DFT results

crystal & space group & case & functional & result \\
\hline
Sn2ScTaO6 & Fm-3m & at 10 GPa & r2SCAN & unit-cell edge length a 7.977 Å; calculated density 7.318 g/cc; average nearest-neighbor distance ⟨dNN⟩ 2.136 Å; shortest O–neighbor distance in the first coordination shell 1.955 Å; d_max from O to its first coordination shell 2.033 Å; volume change -5.035 % \\
GeSi₃O₈ & P2/m & - & rigid-ion Morse (force field) & bulk modulus 298 GPa \\
Sc₃Al₂N₅ & C2/m & +1.5% strain applied along the [100] axis & PBEsol & d_max from Al to its first coordination shell 2.224 Å; mean ε_trans -0.249 % \\
TaAs & P-62m & - & PBE & density of electronic states g(E) within roughly 0.2 eV on either side of the Fermi level 0.384 states/eV per atom; G_VRH 41.19 GPa; Young's modulus (Voigt–Reuss–Hill average) 112.3 GPa; second-order elastic constant C11 171.3 GPa; second-order elastic constant C12 128.1 GPa; second-order elastic constant C13 99.60 GPa \\
TaNbMo3 & Cm & - & PBEsol & mean atomic volume 16.1 Å³ per atom \\
Ru₃RhAl₄ & Im-3m & - & PET-OMat-S (machine-learned potential) & ΔHf -0.76 eV/atom \\
phenacite-type Ge₃N₄ & - & +2.25% strain applied along the [1-100] axis & B3LYP & computed lowest direct bandgap 3.885 eV \\
W₂O₅ & Cmmm & - & rev-vdW-DF2 & d_max from O to its first coordination shell 2.186 Å \\